Computed values

At the r2SCAN+rVV10 level, polar orthorhombic (Pca21) HfO₂ with La on 6.25% of the cation sites and compensating vacancies on 1.56% of the O sites (coherent with the (111) plane of the polar phase at +3% biaxial strain, in its own most stable orientation, one SQS supercell (Hf₃₀La₂O₆₃)) shows an average effective coordination number of La of 6.6, an average length of bonds to La of 2.413 Å, an average effective coordination number of Hf of 6.4, an average length of bonds to Hf of 2.135 Å, an average effective coordination number of O of 3.2 and an average length of bonds to O of 2.143 Å. According to r2SCAN+rVV10, non-polar orthorhombic (Pbcn) HfO2 with La on 3.12% of the cation sites and V on 3.12% of the cation sites (stress-free, one quasi-random Hf30LaVO64 cell) has an average effective coordination number of La of 6.1, an average length of bonds to La of 2.363 Å, an average effective coordination number of Hf of 5.8, an average length of bonds to Hf of 2.079 Å, an average effective coordination number of V of 4.8 and an average length of bonds to V of 1.842 Å. According to r2SCAN+rVV10, Pca2₁ Hf₀.₅Zr₀.₅O₂ with La on 3.12% and P on 3.12% of the cation sites (no applied stress, one SQS realization with cell contents Hf₁₅Zr₁₅LaPO₆₄) has an average effective coordination number of La of 6.8, an average length of bonds to La of 2.381 Å, an average effective coordination number of Hf of 6.6, an average length of bonds to Hf of 2.126 Å, an average effective coordination number of Zr of 6.5 and an average length of bonds to Zr of 2.140 Å. At the r2SCAN+rVV10 level, tetragonal (P42/nmc) HfO2 with La on 12.5% of the cation sites and compensating vacancies on 3.12% of the O sites (clamped to the polar phase's (001) plane at +2% biaxial strain, in its own lowest orientation, one quasi-random Hf28La4O62 cell) (remark: the tetragonal cell is distorted, and is tetragonal only on average) shows an average effective coordination number of La of 7.2, an average length of bonds to La of 2.457 Å, an average effective coordination number of Hf of 6.2, an average length of bonds to Hf of 2.130 Å, an average effective coordination number of O of 3.1 and an average length of bonds to O of 2.147 Å. According to r2SCAN+rVV10, Pca2₁ ZrO₂ with La on 6.25% and Nb on 6.25% of the cation sites (coherent with the (001) plane of the polar phase at 0% biaxial strain, in its own most stable orientation, one SQS supercell (Zr₂₈La₂Nb₂O₆₄)) has an average effective coordination number of La of 6.9, an average length of bonds to La of 2.377 Å, an average effective coordination number of Zr of 6.7, an average length of bonds to Zr of 2.147 Å, an average effective coordination number of Nb of 6.3 and an average length of bonds to Nb of 2.039 Å.